the gas-phase dissociative electron attachment e⁻ + Ge(OH)3 → Ge(OH)2⁻ + OH by PBE0-D3(BJ)//ωB97X-D3(BJ) (remark: not checked against measurements) → thermochemical threshold at 0 K 1.94 eV